Within r2SCAN meta-GGA, Y6BiP2S3 in C2/m is found to have an ε″ (interband, 3 eV) of 6.3 and an ε″ (interband, 5 eV) of 7.3.